HSE gives Mn5CoSn6 (space group Immm) a density of states within about 0.4 eV of the Fermi level of 0.348 states/eV per atom, a spin polarisation near the Fermi level of 1.67 % and a largest spin moment on one atom of 4.161 μB.
GGA-PBEsol predicts that ordered Hf$_{0.5}$Ti$_{0.5}$Au$_{4}$Zn$_{3}$ (space group Cmmm) (uniaxially strained by +2.4% along [100], zero transverse strain) has a density of states within about 0.4 eV of the Fermi level of 0.449 states/eV per atom, an energy relative to the unstrained cell of 4.683 meV/atom and a uniaxial stress, positive in tension of 3.963 GPa.
optPBE-vdW gives Al$_{2}$Co$_{2}$IrMn$_{2}$Pd (space group Imma) a density of states within about 0.4 eV of the Fermi level of 0.443 states/eV per atom, a spin polarisation near the Fermi level of 40.49 % and a largest spin moment on one atom of 3.245 μB.
OFR2 gives NbSe$_{7}$Sn$_{3}$Te (space group P3m1) a density of states within about 0.4 eV of the Fermi level of 0.560 states/eV per atom.
r²SCAN predicts that B$_{6}$Ru$_{12}$Y (space group R$\bar{3}$m) has a density of states within about 0.4 eV of the Fermi level of 0.684 states/eV per atom.
HSE12s gives Mn$_{3}$Se$_{4}$ (space group Fd$\bar{3}$m) a density of states within about 0.4 eV of the Fermi level of 0.318 states/eV per atom, a spin polarisation near the Fermi level of 89.78 % and a largest spin moment on one atom of 4.590 μB.
GGA-PBEsol predicts that C$_{4}$Fe$_{8}$Ga (space group I4/m) (in the unit cell of Fe$_{8}$GaN$_{4}$) has a density of states within about 0.4 eV of the Fermi level of 0.968 states/eV per atom, a spin polarisation near the Fermi level of -48.67 % and a largest spin moment on one atom of 1.331 μB.
r²SCAN predicts that Au$_{2}$Ca$_{5}$ (space group C2/c) (-3.6% [010] uniaxial strain) has a density of states within about 0.4 eV of the Fermi level of 0.792 states/eV per atom, an energy relative to the unstrained cell of 3.851 meV/atom and a uniaxial stress, positive in tension of -1.002 GPa.
r2SCAN-L gives Si7C6Ge (space group R3m) (at 1 GPa) (remark: doubtful: the cell's symmetry or starting geometry may have kept it from a lower structure) a density of states within about 0.4 eV of the Fermi level of 0.121 states/eV per atom.
LDA gives MnNiZn$_{6}$ (space group I4/mmm) (pressure: 12 GPa) a density of states within about 0.4 eV of the Fermi level of 0.392 states/eV per atom and a largest spin moment on one atom of 1.965 μB.
LDA gives Co$_{5}$Ge$_{3}$Ni (space group P6$_{3}$/mcm) (pressure: 2 GPa) a density of states within about 0.4 eV of the Fermi level of 1.064 states/eV per atom, a spin polarisation near the Fermi level of -8.81 % and a largest spin moment on one atom of 0.239 μB.
BEEF-vdW predicts that AsGa$_{3}$In$_{3}$Sb$_{5}$ (space group Pmm2) has a density of states within about 0.4 eV of the Fermi level of 0.403 states/eV per atom.
TM gives PtSn$_{2}$Te$_{8}$V (space group P$\bar{3}$m1) a density of states within about 0.4 eV of the Fermi level of 0.562 states/eV per atom, a spin polarisation near the Fermi level of 34.78 % and a largest spin moment on one atom of 1.795 μB.
r²SCAN gives Mg$_{3}$MoN$_{3}$ (space group Cmcm) (+1.6% biaxial strain parallel to (001), zero out-of-plane strain) a density of states within about 0.4 eV of the Fermi level of 0.110 states/eV per atom, an energy relative to the unstrained cell of 5.952 meV/atom and a mean in-plane stress, positive in tension of 5.181 GPa.
HSE gives CuIr$_{3}$Mn$_{4}$Rh$_{4}$Si$_{4}$ (space group P$\bar{4}$3m) a density of states within about 0.4 eV of the Fermi level of 0.211 states/eV per atom, a spin polarisation near the Fermi level of 45.05 % and a largest spin moment on one atom of 4.044 μB.
HSE predicts that Ba$_{2}$HO$_{3}$Ti (space group Immm) has a density of states within about 0.4 eV of the Fermi level of 0.124 states/eV per atom, a shear modulus (Hill average) of 48.90 GPa, a Young's modulus (Hill average) of 125.0 GPa, a highest zone-centre vibration of the computed cell of 1466 cm⁻¹, a Poisson's ratio (Hill average) of 0.279 and a longitudinal speed of sound in a polycrystal of 5.246 km/s.